1. HfZr₂GeO₈ [I4̄2m, No. 121]: HSE06 hybrid DFT atomic volume 10.9 A^3/atom
2. Hf₃Cu₂Ag [P4/nmm, No. 129]: r2SCAN meta-GGA atomic volume 17.6 A^3/atom